First-principles data

| Crystal | Space group | System | Method | Remark | γ_surf [J/m2] | measured |
|---|---|---|---|---|---|---|
| Ag2Sn2Te3 (011) surface | P2_1/c | - | r²SCAN+rVV10 | - | 0.38 | - |
| CuAsTeSe | P21/m | (10-2) surface | r²SCAN | perhaps lowered by a distortion | 0.14 | - |
| Hf3RhO | Cmcm | (010) surface | GGA-PBEsol | - | 1.67 | - |
| K3TaNb2O6(BO3)2 (010) surface | Cm | - | r²SCAN | - | 1.03 | - |
| Ti3GaC (100) surface | Pm-3m | - | r²SCAN | - | 1.97 | - |
| CaTa2O6 (10-11) surface | P-3 | - | r²SCAN | - | 0.80 | - |
| tetragonal Ta5Si3 (114) surface | - | - | r²SCAN | - | 2.69 | - |
| rock salt GaP (331) surface | - | - | r²SCAN | perhaps lowered by a distortion | 0.05 | GaP (zinc-blende, F-43m): surface energy = 1.9 J/m² ((110) face) |
| MoB2Te4 (10-14) surface | P-6m2 | - | r²SCAN+rVV10 | may be polar | 0.74 | - |
| perovskite NaMgF3 (010) surface | Pnma | - | r²SCAN | - | 0.67 | - |
| BeAl2Se4 (111) surface | Fd-3m | - | r²SCAN | may be polar | 0.90 | - |
| Ba2CdNbO6 (311) surface | Fm-3m | - | r²SCAN | - | 0.80 | - |
| calcite-type AlBO3 (10-14) surface | - | - | r²SCAN | - | 1.06 | - |
| Mg2In (0001) surface | P-62m | - | r²SCAN | - | 0.65 | - |
| Li3AgTa2Nb2O12 | Pn-3 | (100) surface | r²SCAN | - | 1.05 | - |
| Ru2NbGe (211) surface | Fm-3m | - | GGA-PBEsol | - | 1.71 | - |
| ordered Cs2TeSe1.5S0.5 (111) surface | Pm | - | r²SCAN+rVV10 | - | 0.31 | - |
| (C2H6)(CH4)(HCl)2(PCl2F) | P1 | (112) surface | r²SCAN+rVV10 | may be polar | 0.23 | - |
| Cs2CdSnTe4 | C2/c | (11-1) surface | r²SCAN+rVV10 | perhaps lowered by a distortion | 0.24 | - |
| HgZnGeS4 (001) surface | I-4 | terminated at a different atomic plane | r²SCAN | - | 0.50 | - |
| TiTaRe2 (331) surface | Fm-3m | - | r²SCAN | - | 3.50 | - |
| Ba4HfAs4 (100) surface | P-43n | - | r²SCAN+rVV10 | - | 0.81 | - |
| Ti2Ru4BeSi (110) surface | I4_1/amd | - | r²SCAN | - | 2.41 | - |
| Li2AgSb (100) surface | F-43m | - | r²SCAN+rVV10 | - | 0.84 | - |
| tetragonal Fe3B (321) surface | I-4 | - | r²SCAN | - | 2.60 | - |
| Ba3Bi4O12 | Im-3m | (100) surface | r²SCAN | - | 0.73 | - |
| Nb5TcNi2B6 | Cm | (203) surface, no spin | r²SCAN | - | 3.25 | - |
| CdZnSi2As4 | I-4 | (100) surface | r²SCAN | - | 0.77 | - |
| MoSi (10-11) surface | P-6m2 | - | r²SCAN | - | 2.57 | - |
| Bi2OI4 (010) surface | P-1 | - | r²SCAN+rVV10 | - | 0.17 | - |
| BiScO4 | Cmmm | (131) surface | r²SCAN | - | 0.86 | - |
| MnFe (111) surface | Pm-3m | - | r²SCAN | - | 2.41 | - |